First-principles data

Q: What does DFT (LDA) give for Nb6PdGa intermetallic (No. 200) (remark: doubtful: it includes the strain energy of another functional's geometry)?
A: The E_f is -0.2 eV/atom.

Task: estimate the DFT (LDA) result for CuGaAl intermetallic (No. 129).
Answer: E_f -0.2 eV/atom

Q: What does DFT (r2SCAN) give for HgGaAlTeS2Se (No. 1)?
A: The E_f is -0.7 eV/atom.

Q: What does AM05 give for Ti3Sn (Cmcm) (remark: doubtful: it includes the strain energy of another functional's geometry)?
A: The E_f is -0.3 eV/atom.

Task: estimate the optPBE-vdW result for ScAgSSe (No. 8).
Answer: E_f -1.2 eV/atom

Q: What does DFT (PBEsol) give for the barium lead oxide Ba4PbO5 (No. 79)?
A: The E_f is -2.3 eV/atom.

Task: estimate the r2SCAN-L result for FeCoSi4 (I422) (remark: doubtful: it includes the strain energy of another functional's geometry).
Answer: E_f -0.1 eV/atom

Q: What does vdW-DF-C09 give for the barium strontium germanide Ba3Sr5Ge16 (No. 6) (remark: doubtful: it includes the strain energy of another functional's geometry)?
A: The E_f is -0.6 eV/atom.